clean, distorted cubic TaN(100) surface, intact adsorbed Ti(OiPr)4, 0.65 nm⁻² coverage by r²SCAN on r²SCAN+rVV10 geometries (remark: the thin slab distorts; the surface is metastable, as it has a lower form) → work function after adsorption 2.40 eV
bare Pd(111), reacted GeH4 (split into GeH (on Pd) and 3 × H (on Pd)), coverage 0.95 per nm² by r²SCAN on r²SCAN+rVV10 geometries (remark: other products may be lower) → work function after adsorption 4.97 eV
bare Cu(111), intact adsorbed Sb(NMe2)3, coverage 1.14 per nm² by r²SCAN on r²SCAN+rVV10 geometries → work function after adsorption 3.84 eV
bare Al(111) slab, reacted dicobalt hexacarbonyl tert-butylacetylene (rearranged), 0.91 nm⁻² coverage by r²SCAN on r²SCAN+rVV10 geometries (remark: other products may be lower) → work function after adsorption 3.99 eV
bare Ir(111) slab, adsorbed product of the step WCl4* → WCl3* + Cl* (earlier: WCl5 dissociates at its bond to Cl), 0.98 nm⁻² coverage by r²SCAN on r²SCAN+rVV10 geometries (remark: the product may have lower forms) → work function after adsorption 5.59 eV
0.25 ML O(hcp)/Ru(0001)-(2×2), intact adsorbed AlMeCl2, 0.99 nm⁻² coverage by r²SCAN on r²SCAN+rVV10 geometries → work function after adsorption 4.95 eV
bare Ni(111) slab, adsorbed product of the step CoCp(CO)2 → Co(C5H5)(CO)* + CO*, 1.20 nm⁻² coverage by r²SCAN on r²SCAN+rVV10 geometries (remark: the product may have lower forms) → work function after adsorption 4.56 eV